DFT results

DFT-PBEsol predicts that B4SbP3 in P-43m, No. 215 has a m_h* (harmonic average over directions) of 0.298 m_0, a highest Γ-point phonon frequency of the simulation cell of 787.8 cm⁻¹ and a BP–BSb mixing energy (F-43m endmembers as reference) of 115.0 meV atom⁻¹. DFT-r2SCAN gives B3 aluminum arsenide (+1% uniaxial strain along [001]) a m_h* (harmonic average over directions) of 0.267 m_0, an E_strain of 0.575 meV atom⁻¹ and a σ (uniaxial, tension positive) of 0.835 GPa. DFT-PBEsol gives Al2GaInN4 in P-42m, No. 111 a m_h* (harmonic average over directions) of 0.481 m_0, an isotropic shear modulus μ (Hill approximation) of 92.76 GPa, a VRH Young's modulus of 237.4 GPa, an elastic tensor component C11 of 254.4 GPa and an elastic tensor component C12 of 143.2 GPa. mBJ predicts that hexagonal sodium antimonide in P63/mmc, No. 194 has a m_h* (harmonic average over directions) of 0.601 m_0.